First-principles data

Formula, Symmetry, Case, Theory, Remark, Result
low-density a-InGaZnO₄ (ρ = 4.75 g/cm³), -, "O atom (of a hydroxyl; neighbours Zn at 2.01 Å (which has 4 O), Ga at 2.15 Å (5 O), In at 2.30 Å (5 O); H at 0.993 Å; 0.99 Å from the defect) at interstitial H (charge +1; as a hydroxyl; nearest metals Zn at 2.5 Å, Ga at 2.6 Å, Zn at 2.6 Å, In at 2.6 Å and In at 2.8 Å)", DFT (r2SCAN), such values missed their lab check; a learned potential made the glass, C_Q (e²qQ/h) of ¹⁷O -4.10 MHz; asymmetry ηQ of the quadrupole coupling tensor 0.40
monoclinic HfO2, P21/c, "W on Hf's site, net spin 2 μB at charge -2 and 1 μB at charge -3, in a metastable form at charge -3", DD-r²SCAN, one charge is never the lowest (negative U); the same atoms are lower as another defect; from an extrapolated curve; such values missed their lab check, "reorganization energy in charge state -3, from the optimized geometry of charge state -2 0.96 eV; S (q = -3, from the q = -2 geometry) 34"
low quartz (silicon dioxide), -, "P_O, charge +1, spin 1, about C1 symmetry, nucleus: O with 2 Si at 1.61 to 1.62 Å, 3.25 Å from the atom with the most spin", r²SCAN on HSE06 geometries, the ground state is unsure, eQV_zz/h at the ¹⁷O nucleus -5.08 MHz; Voronoi atomic spin population ρ 0.026 electrons
Cu(111) with adsorbed H₂Se and no other surface species or termination layer, -, "coverage 1.14 per nm², intact", r²SCAN+rVV10, -, surface preparation energy (distortion to the adsorption geometry) 0.04 eV; energy cost of distorting the adsorbate from its free geometry to its adsorbed geometry 0.00 eV; interaction energy between the deformed adsorbate and the deformed surface -0.68 eV; non-local van der Waals contribution to the adsorption energy -0.22 eV; ΔZPE_ads 0.04 eV; highest normal-mode wavenumber of the adsorbate in the harmonic approximation 2343 1/cm
clean (0001)-oriented α-Al₂O₃ surface, -, "surface Al atom (bonded to 6 O; 0.6 Å below the adsorbate-free surface's top heavy atom) beside intact adsorbed AlEt3, coverage 0.73 per nm²", HSE06 ΔSCF on r²SCAN+rVV10 geometries, "its lab check passed, but had no case like this; its calibration, in a metal, may not carry over; at best metastable, as a reacted form is lower", "Al 2p3/2 core-level binding energy (CLBE, from the surface's pre-adsorption vacuum level, aligned to one measured peak) 78.62 eV"
bare Mo(110) surface, -, "band of the symmetric N-H stretch of NH2 bonded to two Mo (one mode per cell) at the reacting site after the step NH3 → NH2* + H* (NH3 dissociates at a bond to H), 1.1 nm² cell", r²SCAN+rVV10, such values missed their lab check in r2SCAN+rVV10; the product may have lower forms, harmonic vibrational frequency 3415 1/cm; anharmonic frequency (Morse estimate) 3247 1/cm; harmonic frequency of the deuterated isotopologue (D replacing H) 2467 1/cm
polar orthorhombic (Pca21) Hf0.5Zr0.5O2 with Zn on 9.38% of the cation sites and compensating vacancies on 4.69% of the O sites, -, "stress-free, one quasi-random Zr15Hf14Zn3O61 cell", DFT (r2SCAN), not checked against measurements, unit-cell edge length a 5.223 Å; b-axis lattice parameter 5.053 Å; lattice constant c 5.088 Å
"thermal ALD of ruthenium on the (0001) face of ruthenium by successive exposures to [Ru(η⁴-C(CH2)3)(CO)₃], O₂ and H₂", -, "doses: 10 Pa for 2 s then 100 Pa for 10 s then 100 Pa for 10 s, with 5 s purges, tmm: trimethylenemethane", a mean-field microkinetic model on RPBE//rev-vdW-DF2 (worse than guessing on published processes), "this model missed its lab check; the model has no sink for the precursor's carbon, so any that stays limits growth", "lower bound of the atomic layer deposition temperature window, scanned over 50–400 °C 125 °C"
non-crystalline AlF₃, -, "reaction Al(Me2amd)2* + F* → Al vacancy + AlF(Me2amd)2(g) (Me2amd = N,N'-dimethylacetamidinate) at a top Al atom (originally bonded to 5 F), 1.39 nm² cell", r²SCAN+rVV10, not checked against measurements; one site of one small amorphous model, energy change on desorption of the etch product 4.56 eV
F-terminated Si(110) (one F per surface Si atom), -, "etch step (*Si)SiF3 → *SiF + SiF2(g) (SiF2 leaving; once the site has reacted with 2 F2), 1.25 nm² cell", RPBE//r²SCAN+rVV10, not checked against measurements; may include the relief of strain in an etched pit, "reaction energy (to the adsorbed products, before desorption) 0.25 eV"